Computed values

(100) V3Mo8 surface in C2/m, film 4.7 angstroms in thickness by DFT-r2SCAN => surface energy 3.22 J m-2
(100) Co2PtSi2 surface in P4/mbm, film 13.2 angstroms in thickness by MACE-MPA-0 (machine-learned potential) => surface energy 1.76 J m-2
IrPdZnSn in I-4m2, (100) surface, 10.3 Å film by SevenNet-0 (machine-learned potential) => surface energy 0.87 J m-2
(010) Sc5HfZn6 surface in Cmmm, film 7.0 angstroms in thickness by r2SCAN+SOC (remark: doubtful: it includes the strain energy of another functional's geometry) => surface energy 1.45 J m-2
LaCoBC in P4/nmm, (100) surface, 9.3 Å film by PET-OMat-S (machine-learned potential) => surface energy 1.33 J m-2
(100) MgCu2SiSe4 surface in I-42m, film 8.5 angstroms in thickness by DFT-PBEsol (remark: doubtful: the cells may differ in a second way, such as a distortion that only some of them made, so their differences needn't come from the stated change) => surface energy 0.83 J m-2
(110) Pd8AgTe2 surface in C2/m, film 7.8 angstroms in thickness by DFT-PBEsol => surface energy 1.45 J m-2
Sc4WRu5 in P4/mmm, (101) surface, 12.3 Å film by r2SCAN+SOC (remark: doubtful: it includes the strain energy of another functional's geometry) => surface energy 2.45 J m-2
(010) FrSeO2F surface in P21/m, film 9.9 angstroms in thickness by BEEF-vdW (remark: doubtful: it includes the strain energy of another functional's geometry) => surface energy 0.22 J m-2
YZrP2 in R-3m, (10-10) surface, 7.7 Å film by PET-OMat-S (machine-learned potential) => surface energy 1.71 J m-2
(110) PtGaAl4 surface in I41/amd, film 6.3 angstroms in thickness by DFT-r2SCAN => surface energy 1.33 J m-2
(11-20) MgSc2Se surface in R-3m, film 5.4 angstroms in thickness by DFT-PBEsol => surface energy 1.05 J m-2